Computed values

hydroxylated α-cristobalite SiO2(101) (single silanols, 4.9 OH/nm²), C atom (bonded to 3 H and Al; C-Al 1.99 Å; one of 2 alike) of intact adsorbed AlMe3, θ = 0.61 nm⁻² | PBEsol ΔSCF on r2SCAN+rVV10 geometries (remark: not checked against measurements) | ΔEB(C 1s) relative to gaseous Me3Al (reference C bound to 3 H and Al) -0.94 eV